First-principles data

RPBE ΔSCF on r²SCAN+rVV10 geometries gives a W atom (in F3W; bonded to 3 F, and to 2 W of the surface) of the adsorbed product of the step WF4* → WF3* + F* (earlier: WF6 dissociates at its bond to F, then the fragment gives F to the face) on clean W(110) (surface coverage 0.88 nm⁻²) (remark: its lab check passed, but had no case like this; the product may have lower forms; less sure for a transition metal in a compound) an EB(W 4f7/2) (EF = 0, calibrated to one experimental line) of 31.92 eV and a W 4f7/2 BE shift from the substrate signal of 0.53 eV.